formula  space group  case  method  remark  average DOS within approximately ±0.2 eV of the Fermi level [states/eV per atom]
Tl3Al  P-6m2  at 0.5 GPa  PW91  doubtful  0.344